Calculated properties

weberite-type Sm3TaO7 (Cmcm) by r2SCAN -> ΔE(VB1–VB2) 0.04 eV
Ba5Er2Al2ZrO13 (P63/mmc) by r2SCAN -> ΔE(VB1–VB2) 0.00 eV
C6H15SSb (P31c) by r2SCAN+rVV10 -> ΔE(VB1–VB2) 0.00 eV
(NO2)BiF6 (Cmmm) by r2SCAN+rVV10 -> ΔE(VB1–VB2) 0.02 eV
Sr3AgBiO6 (R-3c) by r2SCAN -> ΔE(VB1–VB2) 0.00 eV
C10H13Cl3S2Se (P-1) by r2SCAN+rVV10 -> ΔE(VB1–VB2) 0.26 eV
M-TbTaO4 by r2SCAN -> ΔE(VB1–VB2) 0.19 eV
K3TeF (Pm-3m) by r2SCAN+rVV10 -> ΔE(VB1–VB2) 0.00 eV
SnGeSiO6 (P312) by r2SCAN -> ΔE(VB1–VB2) 0.09 eV
C17H8F3N5 (P-1) by r2SCAN+rVV10 -> ΔE(VB1–VB2) 0.01 eV
PbAcCuS3 (P21/m) by r2SCAN+rVV10 -> ΔE(VB1–VB2) 0.01 eV
Ba3V4S13 (C2/c) by r2SCAN+rVV10 -> ΔE(VB1–VB2) 0.00 eV